First-principles data

* (101) face of alpha-cristobalite SiO$_{2}$ carrying 4.9 hydroxyls per square nanometre as single silanols, Mo atom (in Cl3HMoO; bonded to O and 3 Cl, and to O of the surface) of the adsorbed product of the step O-MoCl4* + H2O → O-MoCl3(OH)* + HCl (earlier: MoCl5 binds at O-H and loses Cl as HCl), coverage 0.61 per nm²: PBEsol ΔSCF on r²SCAN+rVV10 geometries (remark: not checked against measurements; the product may have lower forms; about the mean of a spin-split line; functionals disagree widely; less sure for a transition metal in a compound) core-level Mo 3d5/2 binding-energy shift (relative to Mo bonded to 6 C in gaseous hexacarbonylmolybdenum) 3.01 eV